Computed values

Crystal; Symmetry; Method; p-type Fermi level limit above Ev [eV]; CBM energy minus n-type Fermi-level pinning energy [eV]; Lower of the two doping limits, each measured into the gap from its band edge [eV]
magnesium titanium nitride Mg₄TiN₄; Cmcm, #63; the study of doping limits (r2SCAN, against HSE06's band edges); 1.35; 0.37; 0.37